| Formula | Space group | System | Functional | Remark | Electron affinity [eV] | lab value |
|---|---|---|---|---|---|---|
| monoclinic CoAs2(100) surface | - | top layer As, then Co, from the bulk band edges | HSE06 | - | 4.74 | - |
| calcite CaCO3(0001) surface | - | top layer half a plane of Ca, then CO3, from the bulk band edges | HSE06 | - | -0.42 | - |
| monoclinic HfO2 | P21/c | (11-1) surface, ending in O over O and O, from the bulk band edges | r²SCAN | - | 2.62 | HfO2 (phase not stated): electron affinity = 2.5 eV |
| CuIrF6 | P-1 | (010) surface, ending in F over 2 F, from the bulk band edges | r²SCAN | - | 7.32 | - |
| Ag3 F7 Si1(010) surface | Cm | top layer Ag, then 2 F, from the bulk band edges | r²SCAN | - | 5.90 | - |
| Br5 K1 Pb2(112) surface | I4/mcm | top layer half a plane of Br, then Br, from the bulk band edges | HSE06 | - | 3.35 | - |
| Ag1 C2 N3(10-10) surface | P3_121 | top layer N, then C, half a plane of C2N2, N, Ag and N, from the bulk band edges | HSE06 | - | 2.98 | - |
| RuMo2S4 | P-1 | (001) surface, ending in S over S and Ru, from the bulk band edges | HSE06 | - | 4.73 | - |
| O4 Sn2 Ti1(110) surface | P4_2/mbc | top layer Sn, then O, from the bulk band edges | HSE06 | - | 3.00 | - |
| diamond-cubic Ge | Fd-3m | (111) surface, ending in Ge over Ge, from the bulk band edges | r²SCAN | - | 4.47 | electron affinity = 4.13 eV (single crystal, (111) face, photoelectric threshold minus gap) |
| Cu1 Gd2 O14 S2 Te2(001) surface | P-1 | top layer Gd, then O, from the bulk band edges | HSE06 | - | 3.64 | - |
| ordered ZnSe0.875S0.125(100) surface | F-43m | top layer half a plane of Zn, then Se3S, from the bulk band edges | HSE06 | - | 3.48 | - |
| Ba1 O8 V3(001) surface | P2_1/m | top layer O, then Ba, from the bulk band edges | r2SCAN+U | - | 3.06 | - |
| C22H20CuN4O6 | P-1 | (001) surface, ending in H (out of CH) over O, H, CN (out of C2N), C, H, C, C (out of C2N), H, C (out of CH) and H, from the bulk band edges | r2SCAN+rVV10 | - | 4.61 | - |
| Ba1 Cu2 Te2(100) surface | Pnma | top layer Ba, then Te, from the bulk band edges | r2SCAN+rVV10 | - | 2.79 | - |
| N2 Sr2 Zn1(001) surface | I4/mmm | top layer Sr, then N, from the bulk band edges | HSE06 | The ionisation energy lies outside the usual range, so it may be wrong | 0.46 | - |
| ordered GeSe0.5S1.5(20-1) surface | Cm | top layer S, then S and 2 Ge, from the bulk band edges | r2SCAN+rVV10 | - | 4.68 | - |
| Ir1 P2(010) surface | P2_1/c | top layer P, then Ir, from the bulk band edges | r²SCAN | - | 5.14 | - |
| Cu1 O8 P2 Ti1(011) surface | P2_1/m | top layer half a plane of O, then Cu, half a plane of O and P, from the bulk band edges | HSE06 | - | 5.88 | - |
| H2 Na1 O8 P2 Sc1(010) surface | Cc | top layer HO, then 2 O, O, H, half a plane of P, PO, O and HO, from the bulk band edges | r²SCAN | - | 2.20 | - |
| ZnIn2Se4 | I-4 | (110) surface, ending in half a plane of ZnIn over Se, from the bulk band edges | HSE06 | - | 4.31 | - |
| Bi1 Ga1 Pt2 Zr2(001) surface | I-42d | top layer half a plane of Pt, then Zr2GaBi, from the bulk band edges | HSE06 | - | 3.43 | - |
| As1 P1 Si1 Zn1(110) surface | I2_12_12_1 | top layer ZnSiP2, then ZnSiAs2, from the bulk band edges | HSE06 | - | 3.84 | - |
| Cl1 H2 O2 Tm1(100) surface | P2_1/m | top layer O, then H, from the bulk band edges | HSE06 | 4f levels left out | 1.76 | - |